First-principles data

Compound & Space group & Functional & Energy of formation [eV/atom] \\
\hline
Ca(BF4)F & C2/c & r²SCAN & -3.55 \\
C10H9ClO2 & P-1 & r2SCAN+rVV10 & -0.24 \\
Lu3Pt & Pnma & r²SCAN & -0.77 \\
KTi3Si2O(PO4)6 & P-31c & r2SCAN+U & -2.82 \\
Sc3Rh4In & R-3m & r²SCAN & -1.00 \\
Mn2Sn3O8 & C2/m & r2SCAN+U & -1.92 \\
Co2ZnC & R-3m & r²SCAN & 0.17 \\
V3Co5 & Cmmm & r²SCAN & -0.05 \\
Nb5Mo4Ru & P4/mmm & r²SCAN & -0.18 \\
FrCmTe4 & P4/nbm & r2SCAN+rVV10 & -1.07 \\
NiPd12Bi3 & P4/mmm & r²SCAN & -0.17 \\
Ba3Cu2 & P4/mbm & r²SCAN & 0.05 \\